At the r²SCAN level, GaAl4AsSb4 [Cm] shows a lattice parameter a of 14.23 angstrom, a cell length b of 4.297 angstrom, a lattice constant c of 10.51 angstrom, a density of 4.390 g cm⁻³, a mean nearest-neighbor separation of 2.588 angstrom and a lattice angle β of the conventional cell of 119.5 degrees.

According to OFR2, GeSe [P63/mmc] (+1.2% (10-10) biaxial strain) has a N(E) within ~0.2 eV of E_F of 0.216 states/eV per atom, a Fermi-surface average of v_F of 4.796 10⁵ m/s, a strain energy per atom of 2.446 meV per atom and a direction-averaged in-plane stress σ_ip (positive for tension) of 1.204 GPa.